[revTPSS] NiCaN (space group P4/mmm), +1.6% axial strain in the [001] direction: theoretical band gap = 0.0 eV
[r2SCAN+rVV10] CO2 (space group Pnma): electron effective mass m* = 0.76 m_e
[GFN1-xTB (tight binding)] C3Si7 (space group Cm), ε_biax = +1.6% in the (001) plane: volume = 15 Å³/atom
[DFT (PBEsol)] BiCu3O4 (space group I-42m): mean density of states in a window of roughly ±0.2 eV centred on EF = 0.659 states/eV per atom, spin polarization near EF = -32.63 %, max. atomic spin moment ms = 0.225 Bohr magnetons
[DFT (PBEsol)] CdGeS2 (space group P4/mmm): C33 = 166.0 GPa, C44 = 29.85 GPa, νH = 0.280, longitudinal sound velocity vl (polycrystalline) = 4.993 km/s, shear sound speed (polycrystalline) = 2.762 km/s, Debye temperature (elastic) = 341.0 K
[PET-OMat-S (machine-learned potential)] CoGe2 (space group C2/m): volume = 15 Å³/atom
[SCAN0] ZnCuAgSiSe4 (space group I-4): theoretical band gap = 2.3 eV
[DFT (PBEsol)] Cu4AuEr (space group F-43m): a-axis lattice constant = 7.004 angstrom, ρ = 11.95 g cm⁻³, mean nearest-neighbour (NN) spacing = 2.609 angstrom; vs experimental value: a = 7.079 Å (AuBe5 type, 298 K, annealed at 500 C, value read from a graph, X-ray powder diffraction)
[PBEsol+DMFT] VHf6Sb2 (space group P-62m): max. long-lived d moment (PM state) = 0.277 Bohr magnetons, largest instantaneous d-electron local moment = 1.888 Bohr magnetons, quasiparticle mass enhancement 1/Z = 1.071
[evGW0@r2SCAN] Ag2PbBaTe2F2 (space group P4mm): theoretical minimum direct energy gap = 1.735 eV
[HSE12] Pd2Ba2SeS3 (space group Ima2): theoretical band gap = 1.7 eV
[HSE06 hybrid DFT] Sc4SrCdO8 (space group P-31m): formation energy = -2.9 eV per atom